Formula, Symmetry, Method, Result
Ga5NAs4, No. 119, HSE, electron effective mass 0.06 m_e
YGaO2Se, P4mm, HSE, volume 16.3 Å³/atom